BC8 silicon (-2.4% biaxial strain in the (001) plane) was studied in hybrid DFT (HSE06), where its strain energy per atom equals 15.17 meV atom⁻¹ and its average in-plane normal stress (+ tensile, − compressive) equals -5.749 GPa. Within r2SCAN+rVV10, Mg₂Cd₃SeTe₄ (R3m, No. 160) (+1.6% biaxial strain in the (10-10) plane) is found to have a strain energy per atom of 3.145 meV atom⁻¹ and an average in-plane normal stress (+ tensile, − compressive) of 0.960 GPa. Ba5SSe4 (Immm) (+2.4% uniaxial strain along [010], other dimensions held) was studied in PET-OMat-S (machine-learned potential), where its strain energy per atom equals 4.738 meV atom⁻¹ and its σ (uniaxial, tension positive) equals 1.640 GPa. rocksalt gallium(II) telluride (+0.75% biaxial strain in the (001) plane) was studied in PET-MAD-S 1.6 (machine-learned potential), where its strain energy per atom equals 0.860 meV atom⁻¹ and its average in-plane normal stress (+ tensile, − compressive) equals 0.750 GPa. Within DFT (PBEsol), Mg₅S₃Se₂ (Cm, No. 8) (+2.4% biaxial strain in the (001) plane, other dimensions held) is found to have a strain energy per atom of 9.735 meV atom⁻¹ and an average in-plane normal stress (+ tensile, − compressive) of 2.594 GPa. Within GFN1-xTB (tight binding), W₃MoS₃Se₅ (P3m1, No. 156) (-1% biaxial strain in the (0001) plane) (remark: doubtful: it relaxed to a cell whose proportions differ from the given one's by over 8%) is found to have a strain energy per atom of 2.325 meV atom⁻¹ and an average in-plane normal stress (+ tensile, − compressive) of -2.095 GPa. Within MACE-MPA-0+D3(BJ) (machine-learned potential), strontium orthostannate (Cmce, No. 64) (-2% biaxial strain in the (100) plane) is found to have a strain energy per atom of 9.156 meV atom⁻¹ and an average in-plane normal stress (+ tensile, − compressive) of -5.009 GPa. Within HISS, Na₂NiZnO₄ (P2/m, No. 10) (-2.4% uniaxial strain along [100]) is found to have a strain energy per atom of 4.332 meV atom⁻¹ and a σ (uniaxial, tension positive) of -5.833 GPa. Within DFT (r2SCAN), GeSiC2 (R3m) (+1% uniaxial strain along [0001]) is found to have a strain energy per atom of 1.634 meV atom⁻¹ and a σ (uniaxial, tension positive) of 4.573 GPa. Within DFT (r2SCAN), Ga₃AlN₄ (P3m1, No. 156) (+2.4% biaxial strain in the (0001) plane, other dimensions held) is found to have a strain energy per atom of 18.98 meV atom⁻¹ and an average in-plane normal stress (+ tensile, − compressive) of 10.98 GPa. K₃Ta₂BiO₉ (P3̄m1, No. 164) (+2.25% biaxial strain in the (0001) plane, other dimensions held) was studied in MACE-MPA-0 (machine-learned potential), where its strain energy per atom equals 13.65 meV atom⁻¹ and its average in-plane normal stress (+ tensile, − compressive) equals 6.581 GPa. V₂MoCr (Fm3̄m, No. 225) (+1.5% uniaxial strain along [110], other dimensions held) was studied in MACE-MPA-0 (machine-learned potential), where its strain energy per atom equals 3.084 meV atom⁻¹ and its σ (uniaxial, tension positive) equals 4.826 GPa. Within r2SCAN+SOC, Zn₄SSe₃ (P3m1, No. 156) (-0.5% biaxial strain in the (0001) plane) is found to have a strain energy per atom of 0.482 meV atom⁻¹ and an average in-plane normal stress (+ tensile, − compressive) of -0.708 GPa. Within rVV10, zirconium trisulfide (P2₁/m, No. 11) (+3% uniaxial strain along [010], other dimensions held) is found to have a strain energy per atom of 8.213 meV atom⁻¹ and a σ (uniaxial, tension positive) of 3.983 GPa. ScInAl₂N₄ (R3m, No. 160) (+1.5% biaxial strain in the (0001) plane) was studied in PET-OMat-S (machine-learned potential), where its strain energy per atom equals 6.944 meV atom⁻¹ and its average in-plane normal stress (+ tensile, − compressive) equals 7.016 GPa. Within DFT (LDA), FeSi (Pm-3m) (+2% biaxial strain in the (110) plane) is found to have a strain energy per atom of 10.64 meV atom⁻¹ and an average in-plane normal stress (+ tensile, − compressive) of 8.273 GPa. Ba₂Sr₂InGa₃Al₄ (I4mm, No. 107) (+3% shear strain between [110] and [001]) was studied in MACE-MPA-0 (machine-learned potential), where its strain energy per atom equals 1.593 meV atom⁻¹ and its τ equals 0.602 GPa. Ca2SnO4 (Pbam) (-1.5% biaxial strain in the (001) plane) was studied in rigid-ion Morse (force field), where its strain energy per atom equals 4.721 meV atom⁻¹ and its average in-plane normal stress (+ tensile, − compressive) equals -3.883 GPa. Within DFT (PBEsol), bismuth oxysulfide (Pnnm, No. 58) (+0.5% uniaxial strain along [001]) is found to have a strain energy per atom of 0.175 meV atom⁻¹ and a σ (uniaxial, tension positive) of 0.643 GPa. CaBi₂O₆ (P3̄1m, No. 162) (+1% biaxial strain in the (0001) plane) was studied in DFT (r2SCAN), where its strain energy per atom equals 2.176 meV atom⁻¹ and its average in-plane normal stress (+ tensile, − compressive) equals 2.350 GPa. SrBiBS₄ (C2/m, No. 12) (+2.4% biaxial strain in the (100) plane, other dimensions held) was studied in DFT (PBEsol), where its strain energy per atom equals 6.925 meV atom⁻¹ and its average in-plane normal stress (+ tensile, − compressive) equals 1.890 GPa. Within PET-OMat-S+D3(BJ) (machine-learned potential), magnesium telluride (F4̄3m, No. 216) (-1.2% uniaxial strain along [001]) is found to have a strain energy per atom of 0.100 meV atom⁻¹ and a σ (uniaxial, tension positive) of -0.106 GPa. bismuth oxyselenide (I4/mmm, No. 139) (+1% uniaxial strain along [100]) was studied in PET-OMat-S (machine-learned potential), where its strain energy per atom equals 0.498 meV atom⁻¹ and its σ (uniaxial, tension positive) equals 0.572 GPa. zinc telluride (P6₄22, No. 181) (+2.25% uniaxial strain along [0001], other dimensions held) was studied in DFT (r2SCAN), where its strain energy per atom equals 3.861 meV atom⁻¹ and its σ (uniaxial, tension positive) equals 2.099 GPa. Within r2SCAN+D3(BJ), dipotassium ditelluride (Pbam, No. 55) (-1.6% biaxial strain in the (001) plane) is found to have a strain energy per atom of 2.107 meV atom⁻¹ and an average in-plane normal stress (+ tensile, − compressive) of -0.625 GPa. In₄As₃Sb (R3m, No. 160) (-1.5% biaxial strain in the (0001) plane) was studied in DFT (PBEsol), where its strain energy per atom equals 4.535 meV atom⁻¹ and its average in-plane normal stress (+ tensile, − compressive) equals -1.651 GPa. AuBiS2 (R-3m) (-0.75% biaxial strain in the (0001) plane) was studied in DFT (PBEsol), where its strain energy per atom equals 0.440 meV atom⁻¹ and its average in-plane normal stress (+ tensile, − compressive) equals -0.337 GPa. hexagonal InGaO₃ (P6₃/mmc, No. 194) (+0.75% shear strain between [0001] and [11-20]) was studied in r2SCAN+D4, where its strain energy per atom equals 0.206 meV atom⁻¹ and its τ equals 0.772 GPa. chalcopyrite AgTlSe₂ (-2.25% biaxial strain in the (100) plane) was studied in DFT (r2SCAN), where its strain energy per atom equals 3.141 meV atom⁻¹ and its average in-plane normal stress (+ tensile, − compressive) equals -0.770 GPa. Within PBEsol+D3, Cs₂MgH₄ (I4/mmm, No. 139) (-1.2% biaxial strain in the (100) plane) is found to have a strain energy per atom of 0.734 meV atom⁻¹ and an average in-plane normal stress (+ tensile, − compressive) of -0.584 GPa. RbK₂InCl₄ (P2/m, No. 10) (+0.75% biaxial strain in the (001) plane) was studied in DFT (r2SCAN), where its strain energy per atom equals 0.255 meV atom⁻¹ and its average in-plane normal stress (+ tensile, − compressive) equals 0.161 GPa. Ge₃Si₁₁ (R3m, No. 160) (+2.4% uniaxial strain along [1-100], other dimensions held) was studied in GFN1-xTB (tight binding), where its strain energy per atom equals 5.611 meV atom⁻¹ and its σ (uniaxial, tension positive) equals 3.257 GPa.